When Pb/Ag(111) (single adatom) is calculated with DFT (PBEsol) (remark: the same calculation in r2SCAN+rVV10 missed its lab check on barriers), the adatom migration barrier for hopping in the most favorable direction is 0.059 eV.

We ran HSE06 on r²SCAN geometries on an O atom (bonded to 2 In and 1 Ga at 1.84 to 2.18 Å) in a-InGaO (In:Ga = 1:2) (no defects, quench #5) (remark: such values missed their lab check; a learned potential made the glass) and found that its ¹⁷O C_Q is 6.28 MHz.

We ran HSE06 on r²SCAN geometries on an In atom (bonded to 5 O; 3.55 Å from the defect) at an O vacancy (charge +2; the missing O was bonded to 4 In; nearest metals In at 2.1 Å, In at 2.2 Å, In at 2.4 Å, In at 2.6 Å and In at 3.5 Å) in a-InGaO (In:Ga = 3:1) (remark: such values missed their lab check, which had only other elements; a learned potential made the glass; the structure isn't a minimum in HSE06) and found that its ¹¹⁵In nuclear quadrupole coupling constant (C_Q) is 300 MHz.

When substitutional Rh at the Si site 4.2 Å below the Si-terminated (011) surface of MnP-type RhSi (shortest axis b, longest axis c) is calculated with RPBE on rescaled rev-vdW-DF2 geometries (remark: the same calculation in rev-vdW-DF2 missed its lab check on pure metals), the reaction energy ΔE for host + Rh(s) → Rh-substituted host + Si(s) is 3.21 eV.

We ran r²SCAN+rVV10 on the reaction H2O(g) → OH* + H* (dissociative adsorption) at the two atoms of one dimer (bare Ge and bare Ge) on otherwise chlorine-terminated Ge(001) 2x1 surface (2.56 nm² simulation cell) and found that its O-Ge bond length of the newly formed bond in the product is 1.78 Å and its H-Ge bond length of the newly formed bond in the product is 1.53 Å.

When B3-type Al0.75Sc0.25N with cation-site occupancies of 2.08% Ca and 2.08% Si (zero external stress, random alloy modelled by one Al34Sc12SiCaN48 SQS) is calculated with r²SCAN+rVV10, the volume per cation is 22.83 Å^3.

When an O atom (bonded to 3 Ga at 1.83 to 2.00 Å) (the higher in coupling of 2 such) in am-Ga2O3 (no defects, quench #7) is calculated with DFT (r2SCAN) (remark: such values missed their lab check; a learned potential made the glass), the ¹⁷O C_Q is 5.02 MHz and the EFG asymmetry parameter η is 0.38.

We ran DD-PBE0 on HSE06 geometries on a Cu_La center in hexagonal La2O3 (charge +2, spin 1, about C1 symmetry, nucleus: La with 7 O at 2.33 to 2.77 Å, 2.75 Å from the atom with the most spin) (remark: a lower, rearranged state exists; the isotropic part lacks core polarization) and found that its isotropic HFCC for lanthanum-139 is -10.8 MHz and its b(¹³⁹La) (A∥ = a_iso + 2b) is 0.86 MHz.

When vanadium (V, which isn't a vacancy) on Al's site in α-Al2O3 [R-3c] (net spin 0 μB at charge +2 and 1 μB at charge +1) is calculated with DFT (r2SCAN) (remark: such barriers missed their lab check, and real ones can be far lower), the classical barrier for hole capture at charge state +1 (configuration-coordinate diagram) is 0.00 eV and the nonradiative hole capture barrier in the Marcus approximation, charge state +1 before capture is 0.00 eV.

When the gas-phase reaction PtCl2(CO)2 + CH3SH → Pt(CH3S)Cl(CO)2 + HCl is calculated with r²SCAN-D4//ωB97X-D3(BJ) (remark: the same calculation in ωB97M-V missed its lab check on transition metals' reaction enthalpies), the ΔH of reaction at 298 K is -5.7 kJ mol⁻¹.

We ran harmonic transition-state theory on RPBE//rev-vdW-DF2 on the reaction NiCl2* + Si* → NiCl* + SiCl* on Si-terminated NiSi2(111) precovered with 15.6 Si per nm² (1.15 nm² cell) (remark: an adsorbed state may be short-lived; the surface itself rearranges; a lower path, on which other bonds change too, may exist; the path may rise further; only an estimate, as no saddle converged) and found that its log10 kb (s⁻¹ per site, unit coverages) at 300 °C is 2.3.

We ran DFT (r2SCAN) on TiSi2 [Cmcm] (C49 structure, axes a < c < b, shear on (001) along [100], all other stresses relaxed) and found that its deformation energy (1.4% strain in shear) is 1.2 meV/atom, its deformation energy (3.5% strain in shear) is 7.6 meV/atom, its deformation energy (7% strain in shear) is 29.9 meV/atom, its deformation energy (10.5% strain in shear) is 65.4 meV/atom and its deformation energy (14% strain in shear) is 111.7 meV/atom.